Computed values

Crystal  Symmetry  Case  Theory  Remark  Result  experimental value
ScGa2CrO6  R3  -  B3PW91  -  highest spin moment of any atom 2.864 μB  -
Ba2SrCa  F-43m  scandium dopant on a calcium site, 1/8 substitution  DFT-r2SCAN  -  ΔE_sub 1.14 eV  -
Ga2Si2O7  P21/c  (010) surface, 14.1 Å film  DFT-PBEsol  -  E_surf 1.13 J m-2  -
PtBi2  Pnnm  (110) face, t_film = 8.6 Å  DFT-PBEsol  -  calculated E_g 0.00 eV  bulk PtBi2 (β, Pa-3): band gap 0 eV (a metal, no gap)
AgCrTe2  R-3m  -  DFT-r2SCAN  -  magnetic moment per atom 0.75 μB per atom  -
SnGe3CSi7  Cm  -  DFT-r2SCAN  doubtful: it includes the strain energy of another functional's geometry  excess enthalpy over a mechanical mixture of Cm SnGe4Si7 and Cm SnC4Si7 86.33 meV atom⁻¹  -
CuGePS  R3m  (11-20) surface, 3.7 Å film  SOGGA  doubtful: it includes the strain energy of another functional's geometry  E_surf 0.57 J m-2  -
Rb2Al2As2O  P-1  -  DFT-PBEsol  -  volume 23.7 Å³ per atom  -
IrCo4Ag3  P3m1  -  DFT-PBEsol  -  heat of formation 0.20 eV atom⁻¹  -
Ca3La2  R-3m  (11-20) face, t_film = 5.6 Å  BEEF-vdW  -  vacuum work function 2.95 eV  -
Be2Sn2P3As  C2  indium dopant on a tin site, 1/8 substitution  PET-MAD-S 1.6 (machine-learned potential)  -  ΔE_sub -0.13 eV  -
Sn3Sb4  P-43m  neutral antimony-on-tin antisite, Sb-rich environment, 28 atoms per supercell  DFT-HSE06  doubtful: it includes the strain energy of another functional's geometry  defect formation enthalpy ΔH_f 0.53 eV  -
ScNbSi  P4/nmm  (001) face, t_film = 14.6 Å  DFT-PBEsol  -  E_surf 1.24 J m-2  -
ScAuGa  P31m  lithium dopant on a gold site (next to 6 Ga and 3 Sc), 1/9 substitution  DFT-r2SCAN  -  lattice parameter along the a axis 7.374 angstrom; c-axis lattice parameter 3.436 angstrom; average nearest-neighbor distance at the 9-coordinate dopant site 2.707 angstrom; volume change per atom -1.186 %  -
Ca2Zn3Al  P6_3/mmc  (10-10) face, t_film = 14.5 Å  DFT-r2SCAN  doubtful  electronic density of states near the Fermi level (within about 0.2 eV) 0.334 states/eV per atom  -
Hf5Ge3  P63/mcm  W substituting for Ge, 1 in 12  DFT-HSE06  doubtful  ΔE_sub 3.00 eV  -